| compound | space group | system | theory | result | observed |
|---|---|---|---|---|---|
| OsNa2O4 | P-62m, no. 189 | (0001)-plane biaxial strain: -2.4% | MACE-MPA-0 (machine-learned potential) | energy relative to the unstrained cell 5.657 meV/atom; mean in-plane stress, positive in tension -3.139 GPa | - |
| Gd2O3 | P-4m2, no. 115 | - | DFT-PBE | largest spin moment on one atom 6.991 μB | - |
| wurtzite MgO | - | in the unit cell of ZnO | PET-OMAD-S (machine-learned potential) | shear modulus (Hill average) 49.32 GPa; Young's modulus (Hill average) 130.5 GPa; elastic constant C11 199.8 GPa; elastic constant C12 103.2 GPa; elastic constant C13 77.66 GPa; elastic constant C33 189.8 GPa | unstrained MgO (Fm-3m): shear modulus = 132 GPa (ceramic, 298 K, extrapolated to zero porosity); unstrained MgO (cubic, Fm-3m): Young's modulus = 320 GPa |
| Zn4RbAs3 | P4/mmm, no. 123 | +0.8% uniaxial strain parallel to [110] | DFT-PBEsol | mean transverse strain -0.295 % | - |
| HFeSe2 | Pnnm, no. 58 | (001)-plane biaxial strain: -2% | PET-OMat-S (machine-learned potential) | energy relative to the unstrained cell 9.624 meV/atom; mean in-plane stress, positive in tension -5.196 GPa | - |
| Be3NBi | Pmmm, no. 47 | - | DFT-PBE | volume 13.1 Å³ per atom | - |
| ZrGeO4 | P-4m2 | - | DFT-PBE | calculated smallest direct gap 1.169 eV | - |
| ordered Cd0.75Zn0.25Se | Pm, no. 6 | - | DFT (LDA) | volume 26.0 Å³ per atom | - |